Compound; Symmetry; Method; Result; observed
ThGa2; I41/amd; r²SCAN+rVV10; "mass density 9.37 g/cm³; decomposition energy ΔEd (compound minus competing phases) -102 meV per atom; atomisation energy per atom 4.89 eV atom⁻¹; density of states at the Fermi energy 0.12 per eV per atom"; -
Y2O2(O2); P21/c, no. 14; r²SCAN+rVV10; "mass density 5.21 g/cm³; atomisation energy per atom 6.62 eV atom⁻¹"; -
CsCuTiSe3; Cmc21, no. 36; r²SCAN+rVV10; "mass density 5.26 g/cm³; decomposition energy ΔEd (compound minus competing phases) 20 meV per atom; atomisation energy per atom 4.15 eV atom⁻¹"; -
Mn2SbBr; R-3m, no. 166; r²SCAN+rVV10; "mass density 5.39 g/cm³; decomposition energy ΔEd (compound minus competing phases) 255 meV per atom; atomisation energy per atom 3.13 eV atom⁻¹"; -
AuPb; P63/mmc, no. 194; r²SCAN; "mass density 13.18 g/cm³; decomposition energy ΔEd (compound minus competing phases) -25 meV per atom; atomisation energy per atom 3.23 eV atom⁻¹; density of states at the Fermi energy 0.34 per eV per atom"; -
CsGa2AsS2; P-4m2; r²SCAN; "mass density 4.50 g/cm³; decomposition energy ΔEd (compound minus competing phases) 84 meV per atom; atomisation energy per atom 3.42 eV atom⁻¹"; -
PtSeS; R3m; r²SCAN+rVV10; "mass density 8.01 g/cm³; atomisation energy per atom 4.39 eV atom⁻¹"; -
LuNi5; P6/mmm; r²SCAN; "mass density 10.04 g/cm³; decomposition energy ΔEd (compound minus competing phases) -18 meV per atom; atomisation energy per atom 4.90 eV atom⁻¹; density of states at the Fermi energy 0.72 per eV per atom"; -
Lu2RuZn; Amm2; r²SCAN; "mass density 10.56 g/cm³; decomposition energy ΔEd (compound minus competing phases) 117 meV per atom; atomisation energy per atom 4.48 eV atom⁻¹; density of states at the Fermi energy 0.82 per eV per atom"; -
Rb2In3; I4/mmm; r²SCAN+rVV10; "mass density 4.62 g/cm³; decomposition energy ΔEd (compound minus competing phases) -18 meV per atom; atomisation energy per atom 2.18 eV atom⁻¹"; -
ZrTiGe; I4/mmm, no. 139; r²SCAN; "mass density 6.41 g/cm³; atomisation energy per atom 5.58 eV atom⁻¹; density of states at the Fermi energy 0.45 per eV per atom"; -
CuCdGaS3; Cm; r²SCAN; "mass density 4.57 g/cm³; decomposition energy ΔEd (compound minus competing phases) 28 meV per atom"; -
CoF3; R-3c, no. 167; r²SCAN; "mass density 4.00 g/cm³; decomposition energy ΔEd (compound minus competing phases) -120 meV per atom; atomisation energy per atom 4.00 eV atom⁻¹"; density 3.88 g/cm³ (hexagonal), cohesive energy 3.77 eV per atom (heats of formation)
K3Si3B2O10Cl; C2, no. 5; r²SCAN; "mass density 2.58 g/cm³; decomposition energy ΔEd (compound minus competing phases) 34 meV per atom; atomisation energy per atom 5.80 eV atom⁻¹"; -
chalcopyrite CdSnAs2; -; r²SCAN+rVV10; "mass density 5.66 g/cm³; decomposition energy ΔEd (compound minus competing phases) -53 meV per atom; atomisation energy per atom 2.91 eV atom⁻¹"; density 5.71 g/cm³ (chalcopyrite, 298 K)
Ca5Au4Te3; P-3m1, no. 164; r²SCAN+rVV10; "mass density 6.86 g/cm³; decomposition energy ΔEd (compound minus competing phases) 49 meV per atom; atomisation energy per atom 4.10 eV atom⁻¹; density of states at the Fermi energy 0.17 per eV per atom"; -
ThIrCu; P-6m2, no. 187; r²SCAN+rVV10; "mass density 13.53 g/cm³; decomposition energy ΔEd (compound minus competing phases) 189 meV per atom; atomisation energy per atom 6.57 eV atom⁻¹; density of states at the Fermi energy 0.55 per eV per atom"; -
Na2CuNbS4; P-42m, no. 111; r²SCAN; "mass density 2.10 g/cm³; atomisation energy per atom 4.12 eV atom⁻¹"; -
antifluorite K2O; -; r²SCAN; "mass density 2.43 g/cm³; decomposition energy ΔEd (compound minus competing phases) -194 meV per atom; atomisation energy per atom 2.68 eV atom⁻¹"; density 2.32 g/cm³ (cubic, 298 K), cohesive energy 188.8 kcal/mol (experimental atomization energy per formula unit)
CsSbAsF7; P1; r²SCAN; "mass density 4.12 g/cm³; decomposition energy ΔEd (compound minus competing phases) 4 meV per atom; atomisation energy per atom 3.79 eV atom⁻¹"; -
NbWO5(OH); P1; r²SCAN+rVV10; "mass density 5.93 g/cm³; decomposition energy ΔEd (compound minus competing phases) 22 meV per atom; atomisation energy per atom 6.18 eV atom⁻¹"; -
Pt8Si; I4/mmm, no. 139; r²SCAN; "mass density 19.63 g/cm³; atomisation energy per atom 5.72 eV atom⁻¹; density of states at the Fermi energy 1.05 per eV per atom"; -
TbOI; P4/nmm, no. 129; r²SCAN+rVV10; "mass density 7.07 g/cm³; decomposition energy ΔEd (compound minus competing phases) -174 meV per atom"; -
YNi2Zn3; P6/mmm, no. 191; PBEsol; "mass density 7.54 g/cm³; density of states at the Fermi energy 0.60 per eV per atom"; -
hexagonal antiperovskite Ba3SbN; -; r²SCAN+rVV10; "mass density 5.59 g/cm³; decomposition energy ΔEd (compound minus competing phases) -148 meV per atom; atomisation energy per atom 3.99 eV atom⁻¹"; -
Mg2Ge; Pnma, no. 62; r²SCAN; "mass density 3.36 g/cm³; decomposition energy ΔEd (compound minus competing phases) 93 meV per atom; atomisation energy per atom 2.69 eV atom⁻¹; density of states at the Fermi energy 0.11 per eV per atom"; Mg2Ge (antifluorite, Fm-3m): density 3.08 g/cm³
FeRh2Zn; Fm-3m, no. 225; r²SCAN; "mass density 10.24 g/cm³; atomisation energy per atom 4.65 eV atom⁻¹; density of states at the Fermi energy 0.375 per eV per atom"; -
Cd3Si8C8; P-3m1, no. 164; r²SCAN; "mass density 4.73 g/cm³; decomposition energy ΔEd (compound minus competing phases) 44 meV per atom; atomisation energy per atom 5.55 eV atom⁻¹; density of states at the Fermi energy 0.05 per eV per atom"; -
TeO2; Pbcn, no. 60; r²SCAN+rVV10; "mass density 5.27 g/cm³; decomposition energy ΔEd (compound minus competing phases) 38 meV per atom; atomisation energy per atom 3.82 eV atom⁻¹"; TeO2 (P41212): density 5.75 g/cm³, cohesive energy 3.57 eV per atom (heats of formation)
La2CCl; R-3m; r²SCAN; "mass density 5.70 g/cm³; atomisation energy per atom 5.46 eV atom⁻¹; density of states at the Fermi energy 0.413 per eV per atom"; -
Ti2Nb2Tc; C2/m, no. 12; PBEsol; "mass density 7.78 g/cm³; density of states at the Fermi energy 1.16 per eV per atom"; -
αII-VO(PO4); -; r²SCAN+rVV10; "mass density 3.51 g/cm³; decomposition energy ΔEd (compound minus competing phases) -82 meV per atom; atomisation energy per atom 5.72 eV atom⁻¹"; -